Task: estimate the LDA result for InBSb2 (P3m1).
Answer: lowest zone-center optical phonon frequency (negative if imaginary) 33.57 cm^-1

Q: What does PBE0@PBE give for a two-dimensional (2D) nanosheet of Hf3S4Se2 (uniaxial strain of -1% in the sheet plane, transverse to the shortest primitive vector)?
A: The calculated min. direct gap is 2.695 eV.